DFT results

We ran PET-OMAD-S (machine-learned potential) on a neutral Y self-interstitial in B1 yttrium monoarsenide (Y-rich case, periodic cell with 32 atoms) and found that its defect formation energy is 4.08 eV.
We ran MACE-MPA-0 (machine-learned potential) on neutral interstitial C in dimolybdenum nitride [P6$_3$/mmc, #194] (Mo-rich case, periodic cell with 24 atoms) and found that its defect formation energy is -0.03 eV.
We ran DFT (PBE) on neutral antisite In on the P sublattice (site 3 of 3) in In$_6$NP$_5$ [P2, #3] (supercell size: 24 atoms, reference: pure elements) and found that its defect formation energy is 2.15 eV.
When a neutral O vacancy (next to 2 Ge and 1 Si) in GeO$_4$Si [Cmmm, #65] (supercell size: 24 atoms, reference: pure elements) is calculated with PBE+D3(BJ) (remark: doubtful: it includes the strain energy of another functional's geometry), the defect formation energy is 4.54 eV.
We ran rSCAN on neutral antisite Ga on the As sublattice in wurtzite gallium monoarsenide (As-rich case, periodic cell with 36 atoms) (remark: doubtful: it includes the strain energy of another functional's geometry) and found that its defect formation energy is 3.20 eV.
We ran r2SCAN meta-GGA on a neutral Mo vacancy (site 2 of 2) in molybdenum mononitride [P6$_3$/mmc, #194] (Mo-rich case, periodic cell with 32 atoms) and found that its defect formation energy is 0.03 eV.
We ran r2SCAN+D3(BJ) on a neutral S self-interstitial in MoS$_5$TeW$_2$ [Cm, #8] (supercell size: 27 atoms, reference: pure elements) and found that its defect formation energy is 2.53 eV.
We ran DFT (PBEsol) on a neutral P vacancy (site 2 of 3) in Al$_2$Ga$_4$N$_3$P$_3$ [P3m1, #156] (supercell size: 36 atoms, reference: pure elements) and found that its defect formation energy is 1.32 eV.
We ran r2SCAN+D3(BJ) on a neutral Te vacancy in Sn2S2SeTe [P3m1] (24-atom cell, from the pure elements) and found that its defect formation energy is 0.72 eV.
We ran PBE+D3(BJ) on a neutral S vacancy (site 5 of 7) in S$_7$SeW$_4$ [Cm, #8] (supercell size: 24 atoms, reference: pure elements) and found that its defect formation energy is 3.44 eV.
When a neutral Ga vacancy in zincblende gallium monophosphide (P-rich case, periodic cell with 32 atoms) is calculated with PET-OMat-S (machine-learned potential), the defect formation energy is 3.44 eV.
We ran PBE+D3(BJ) on a neutral Se vacancy (site 3 of 3) in Mo$_3$S$_3$Se$_3$Te$_2$W [Pm, #6] (supercell size: 24 atoms, reference: pure elements) and found that its defect formation energy is 3.20 eV.
We ran DFT (PBEsol) on a neutral O vacancy (4-fold site) in Sr2HfSnO6 [I4/m] (30-atom cell, from the pure elements) and found that its defect formation energy is 4.64 eV.
When a neutral Ti vacancy in PdSi$_2$Ti [Pmc2$_1$, #26] (supercell size: 32 atoms, reference: pure elements) is calculated with DFT (PBEsol), the defect formation energy is 1.70 eV.
We ran DFT (PBE) on a neutral Li self-interstitial in Li$_{16}$N$_8$Nb$_2$O [R-3, #148] (supercell size: 27 atoms, reference: pure elements) and found that its defect formation energy is 2.43 eV.
When neutral antisite Y on the Zr sublattice in a sheet of Cl$_2$YZr (supercell size: 36 atoms, reference: pure elements) is calculated with r2SCAN meta-GGA (remark: doubtful: it includes the strain energy of another functional's geometry), the defect formation energy is -0.50 eV.
We ran SevenNet-l3i5+D3(BJ) (machine-learned potential) on neutral interstitial F in wurtzite aluminum monophosphide [P6$_3$mc, #186] (Al-rich case, periodic cell with 36 atoms) and found that its defect formation energy is -2.85 eV.
We ran DFT (PBEsol) on a neutral Mg vacancy in beta-anhydrous magnesium chloride (27-atom supercell at +1% equibiaxial strain parallel to (0001), Mg-rich growth conditions) (remark: doubtful: it includes the strain energy of another functional's geometry) and found that its defect formation energy is 7.72 eV.
We ran DFT (PBEsol) on a neutral Se vacancy (next to 4 Cd) in CdSe$_2$Zn [P3m1, #156] (supercell size: 32 atoms, reference: pure elements) and found that its defect formation energy is 2.43 eV.
When a neutral H vacancy in sodium tetrahydridoborate [P4$_2$/nmc, #137] (supercell size: 24 atoms, reference: pure elements) is calculated with SevenNet-l3i5 (machine-learned potential), the defect formation energy is 1.45 eV.
When a neutral Al vacancy (site 1 of 5) in Al$_5$InN$_6$ [Cm, #8] (supercell size: 36 atoms, reference: pure elements) is calculated with DFT (PBEsol), the defect formation energy is 9.29 eV.
When neutral interstitial N in C54 titanium disilicide (36-atom supercell at -3% equibiaxial strain parallel to (010), Si-rich growth conditions) is calculated with SevenNet-l3i5 (machine-learned potential), the defect formation energy is 1.54 eV.
We ran DFT (PBE) on a neutral Ni vacancy (site 2 of 3) in Co$_2$Ni$_3$PtSi$_6$ [Pm, #6] (supercell size: 24 atoms, reference: pure elements) and found that its defect formation energy is 1.75 eV.
We ran PBE+D3(BJ) on a neutral Cd-on-Mg antisite in Mg2CdZnO4 [P4/mmm] (32-atom cell, from the pure elements) and found that its defect formation energy is 3.15 eV.
We ran MACE-MPA-0 (machine-learned potential) on a neutral N vacancy in lithium zirconium nitride [P-3m1, #164] (supercell size: 45 atoms, reference: pure elements) and found that its defect formation energy is 2.83 eV.
When neutral interstitial F in GeSe$_6$Sn$_2$ [C2/m, #12] (supercell size: 27 atoms, reference: pure elements) is calculated with PET-MAD-S 1.6+D3(BJ) (machine-learned potential), the defect formation energy is -2.37 eV.
We ran DFT (PBE) on a neutral Se-on-Te antisite in CdZnSeTe [R3m] (28-atom cell, from the pure elements) (remark: doubtful: it includes the strain energy of another functional's geometry) and found that its defect formation energy is -0.76 eV.
We ran PET-OMat-S (machine-learned potential) on a neutral Ga interstitial in Ga2AsSb [P3m1] (36-atom cell, from the pure elements) and found that its defect formation energy is 1.17 eV.
We ran SevenNet-l3i5 (machine-learned potential) on neutral antisite Ti on the Nb sublattice in NbSi$_4$Ti [Amm2, #38] (supercell size: 30 atoms, reference: pure elements) and found that its defect formation energy is -0.24 eV.
When a neutral Ta self-interstitial in Mo$_2$S$_8$TaW [Pmm2, #25] (supercell size: 24 atoms, reference: pure elements) is calculated with DFT (PBE) (remark: doubtful: it includes the strain energy of another functional's geometry), the defect formation energy is 0.20 eV.
We ran DFT (PBE) on a neutral Si self-interstitial in silicon(IV) oxide [C2, #5] (O-rich case, periodic cell with 24 atoms) (remark: doubtful) and found that its defect formation energy is 11.54 eV.
We ran PBE+D4 on neutral antisite Cs on the Rb sublattice in CsH$_4$Rb$_3$ [Pm-3m, #221] (supercell size: 32 atoms, reference: pure elements) (remark: doubtful: it includes the strain energy of another functional's geometry) and found that its defect formation energy is -0.09 eV.